tantalum niobium boride (TaNbB2) (R-3m, No. 166), using the TaWB2 cell parameters | WC | N(E) within ~0.2 eV of EF 0.192 states/eV per atom | ⟨vF⟩ 6.291 10⁵ m/s
W3MoS6Se2 (P3m1) | GFN1-xTB (tight binding) | calculated min. direct gap 0.845 eV